Compound & Case & Theory & Remark & Arithmetic mean of the Voigt and Reuss bulk moduli [GPa] & Shear modulus (Voigt–Reuss–Hill average) [GPa] \\
\hline
charge-compensated La/Gd co-doped polar orthorhombic Hf$_{0.5}$Zr$_{0.5}$O$_{2}$ (Pca2_1) with La on 3.12% and Gd on 3.12% of cation sites and vacancies on 1.56% of O sites & stress-free, one quasi-random Hf15Zr15LaGdO63 cell & DFT (r2SCAN) & not checked against measurements & 201 & 102 \\